First-principles data

crystal  space group  case  method  remark  result
LuScTe2BrCl  Pmm2  -1.5% biaxial strain in the (001) plane  LDA (VWN)  -  calculated Eg^dir 0.610 eV
TiNb2Mn3  P4/mmm  -  r²SCAN  without LO-TO splitting  maximum zone-center phonon frequency (no LO-TO splitting) 310 cm-1
CdZn3S4  R3m  at 0.5 GPa  r²SCAN  -  lowest zone-center optical phonon frequency (negative if imaginary) 40.91 cm-1
monoclinic SrCa3Se8  P2  -  OFR2  doubtful  conduction-band effective mass 0.14 m₀
tetragonal MgCdTe2  P-4m2  -  PET-OMAD-S+D3(BJ) (machine-learned potential)  -  volume 33 A^3/atom
hexagonal ScZrSnC  P6_3mc  -  r²SCAN  -  cell length a 3.374 angstrom; c-axis length 14.71 angstrom; theoretical density 6.112 g/cm3; mean nearest-neighbor separation 2.505 angstrom
rhombohedral Al5N2As3  R3m  -  HSE03  -  calculated VBM–CBM gap 0.0 eV
orthorhombic Mg2Cl3Br  Pmm2  -  rVV10  -  conduction-band effective mass 0.36 m₀
tetragonal ZrAlC2  P4/mmm  -  r²SCAN+rVV10  -  density of states within about 0.2 eV of the Fermi energy 0.587 states/eV per atom; mean Fermi velocity ⟨vF⟩ 4.709 10⁵ m/s
rhombohedral SiNH6F  R3m  -  PBEsol+D3  -  volume 9 A^3/atom
orthorhombic Al3B2As5  Imm2  -  PBE0  -  lowest zone-center optical phonon frequency (negative if imaginary) 82.07 cm-1
SrMnSn  P4/nmm  -  rev-vdW-DF2+SOC  not the ground state  density of states within about 0.4 eV of the Fermi energy 0.853 states/eV per atom; maximum local spin moment 3.492 μ_B; highest atom-resolved orbital moment mL in absolute value 0.047 μ_B